First-principles data

Crystal	System	Theory	Remark	¹⁷O quadrupolar coupling constant C_Q [MHz]
non-crystalline InGaZnO4	O atom (bonded to 3 In and 1 Ga; 2.65 Å from the defect) at an O vacancy holding two H (charge +2; as one H on metal and a hydroxyl; the missing O was bonded to 2 In and 1 Zn; nearest metals In at 2.0 Å, In at 2.3 Å, Zn at 2.7 Å, Ga at 3.4 Å and Ga at 3.6 Å)	HSE06 on r²SCAN geometries	such values missed their lab check; a learned potential made the glass; the structure isn't a minimum in HSE06	2.12